Calculated properties

We ran optPBE-vdW on the neutral Cu vacancy in Ba4IrCuZn2 [P-6m2, No. 187] (relative to the pure elements, supercell of 32 atoms) (remark: doubtful: it includes the strain energy of another functional's geometry) and found that its defect formation enthalpy ΔH_f is 0.68 eV.
When Cl substituting for S (site 1 of 3) in Ti3InS6 [P-3m1] (1 in 24) is calculated with r²SCAN+rVV10, the energy of substitution is -0.27 eV.